{"compound": "Lu2PbTe", "space_group": "R-3m, No. 166", "system": "no spin", "method": "r²SCAN", "mass per unit volume [g cm⁻³]": 9.83, "cohesion energy [eV/atom]": 4.42, "electronic DOS g(E_F) [per eV per atom]": 0.14}
{"compound": "Rb3Sb2Br9", "space_group": "P-3m1", "method": "r²SCAN+rVV10", "mass per unit volume [g cm⁻³]": 4.07, "energy relative to competing phases [meV atom⁻¹]": 14, "cohesion energy [eV/atom]": 2.80}
{"compound": "TlAgTe2", "space_group": "I-42d", "method": "r²SCAN+rVV10", "mass per unit volume [g cm⁻³]": 6.82, "energy relative to competing phases [meV atom⁻¹]": 66, "cohesion energy [eV/atom]": 2.75}
{"compound": "BeWO4", "space_group": "F-43m", "method": "r²SCAN", "mass per unit volume [g cm⁻³]": 3.58, "energy relative to competing phases [meV atom⁻¹]": 45, "cohesion energy [eV/atom]": 6.34}
{"compound": "MnNi6H3", "space_group": "R3", "method": "r²SCAN", "mass per unit volume [g cm⁻³]": 8.26, "cohesion energy [eV/atom]": 3.85, "electronic DOS g(E_F) [per eV per atom]": 0.812}
{"compound": "Cs2TiVCl6", "space_group": "P-3m1, No. 164", "method": "r²SCAN+rVV10", "mass per unit volume [g cm⁻³]": 3.58, "cohesion energy [eV/atom]": 4.05}
{"compound": "CsCuSe4", "space_group": "P2_1, No. 4", "method": "r²SCAN", "mass per unit volume [g cm⁻³]": 3.79, "cohesion energy [eV/atom]": 2.90}
{"compound": "YNb4N5", "space_group": "R-3m, No. 166", "method": "r²SCAN", "mass per unit volume [g cm⁻³]": 7.87, "energy relative to competing phases [meV atom⁻¹]": 56, "cohesion energy [eV/atom]": 6.78, "electronic DOS g(E_F) [per eV per atom]": 0.13}
{"compound": "Ba2HfTe4", "space_group": "C2/m, No. 12", "method": "r²SCAN+rVV10", "mass per unit volume [g cm⁻³]": 6.08, "cohesion energy [eV/atom]": 4.52, "electronic DOS g(E_F) [per eV per atom]": 0.067}
{"compound": "WO3", "space_group": "P-62m, No. 189", "method": "r²SCAN+rVV10", "mass per unit volume [g cm⁻³]": 6.43, "energy relative to competing phases [meV atom⁻¹]": 33, "cohesion energy [eV/atom]": 6.54, "measured": "WO3 (P21/c): density 7.16 g/cm³, cohesive energy 6.3217 eV per atom (enthalpy of atomisation at 298.15 K)"}
{"compound": "PtSeS", "space_group": "P3m1, No. 156", "method": "r²SCAN+rVV10", "mass per unit volume [g cm⁻³]": 8.55, "energy relative to competing phases [meV atom⁻¹]": 11, "cohesion energy [eV/atom]": 4.40}
{"compound": "Cs2AgNiF6", "space_group": "I4/mmm, No. 139", "method": "r²SCAN+U", "mass per unit volume [g cm⁻³]": 5.54, "energy relative to competing phases [meV atom⁻¹]": 15}
{"compound": "TiMn6Sn4As2", "space_group": "P6/mmm, No. 191", "method": "r²SCAN", "mass per unit volume [g cm⁻³]": 7.08, "cohesion energy [eV/atom]": 3.46, "electronic DOS g(E_F) [per eV per atom]": 0.488}
{"compound": "Sn9Si16O30S20", "space_group": "Cm", "method": "r²SCAN+rVV10", "mass per unit volume [g cm⁻³]": 3.18, "energy relative to competing phases [meV atom⁻¹]": 52, "cohesion energy [eV/atom]": 5.40}
{"compound": "Ce2O3", "space_group": "P-3m1, No. 164", "method": "r²SCAN+U", "mass per unit volume [g cm⁻³]": 6.87, "energy relative to competing phases [meV atom⁻¹]": 24, "measured": "density 6.86 g/cm³ (trigonal)"}
{"compound": "CuB6S2", "space_group": "C2/m, No. 12", "method": "GGA-PBE", "mass per unit volume [g cm⁻³]": 3.28, "energy relative to competing phases [meV atom⁻¹]": 45, "cohesion energy [eV/atom]": 5.35}